Calculations on the (11-20) surface of SiGe (P3m1) (4.0 Å film, hydrogen-capped) with PBE yield a CBM depth below vacuum of 2.97 eV.
With SCAN, we obtain for the (010) face of Ge2N4Sn (P21/m) (8.0 Å slab) (remark: doubtful: it includes the strain energy of another functional's geometry) a surface energy per unit area of 1.94 J/m2.
Calculations on GaO3Sc (R3c) with r2SCAN yield an atomic volume of 10.6 Å3/atom.
With PBE, we obtain for ordered HfMo0.5W0.5O5 (Cm) (remark: doubtful: the average over energy may be far from the value at the Fermi level itself, and can even change the other way) a density of electronic states g(E) within roughly 0.4 eV on either side of the Fermi level of 0.038 states/eV per atom.
With HSE06, we obtain for the (100) face of AgCl5Li4 (I4/mmm) (5.6 Å slab) an ionization potential (IP) of 5.72 eV.
With PBE0@PBE, we obtain for the (010) face of beta-NaFeO2-type lithium indium diselenide (4.3 Å slab) an ionization potential (IP) of 7.24 eV.
With PBEsol, we obtain for the (010) face of B4N3P (Cm) (6.8 Å slab) a calculated band gap of 2.01 eV.
With HSE06, we obtain for a 2D form of ordered WSe1.5S0.5 (Cm) (2-layer stack) a calculated minimum direct band gap of 1.862 eV.
With r2SCAN, we obtain for the (010) surface of monoclinic Cu2GeS3 (Cc) (5.6 Å film) (remark: doubtful) an E_vac − EF of 5.31 eV.
With PW91, we obtain for Al4Ga4N5P3 (I-42m) (remark: doubtful) a density of electronic states g(E) within roughly 0.4 eV on either side of the Fermi level of 0.038 states/eV per atom.
With PET-MAD-S 1.6+D3(BJ) (machine-learned potential), we obtain for Ga2InSb3 (Imm2) an atomic volume of 30.3 Å3/atom.
With PBE, we obtain for a 2D form of SeTeW a unit-cell edge length a of 3.431 Å and a geometric thickness (center to center of the outermost atoms) of 3.497 Å.
Calculations on Ta5NbO15 (P1) with PBEsol yield a calculated band gap of 2.92 eV.
With r2SCAN, we obtain for a neutral Cu vacancy (8-fold site) in Cu3Se2 (Cm) (30-atom cell, Cu-rich) an E_form of 0.15 eV.
With PBEsol, we obtain for B32 sodium thallide a density of electronic states g(E) within roughly 0.2 eV on either side of the Fermi level of 0.316 states/eV per atom and an average electron speed at the Fermi level of 7.095 10⁵ m/s.
With PET-OMat-S (machine-learned potential), we obtain for a neutral Br interstitial in rock-salt RbBr (Fm-3m) (32-atom cell, Br-rich) an E_form of 0.32 eV.